DFT results

crystal & symmetry & system & theory & result \\
\hline
Fe7Pt4Ni3 & Pm & - & RPBE & average DOS within approximately ±0.4 eV of the Fermi level 0.721 states/eV per atom; spin polarization near the Fermi level -37.53 %; maximum local spin moment 2.809 μB \\
RhCo & P$\bar{3}$m1 & -1% axial strain in the [11$\bar{2}$0] direction & PBE & average DOS within approximately ±0.4 eV of the Fermi level 1.235 states/eV per atom; maximum local spin moment 1.814 μB; strain energy 1.331 meV/atom; applied uniaxial stress (σ > 0 for tension) -3.313 GPa \\
NiTe (nickel(II) telluride) & Cmcm & - & PBEsol & average DOS within approximately ±0.4 eV of the Fermi level 0.615 states/eV per atom \\
Nb$_{3}$Ti$_{2}$Ge$_{3}$ & P6$_{3}$/mcm & - & revTPSS & average DOS within approximately ±0.4 eV of the Fermi level 0.865 states/eV per atom \\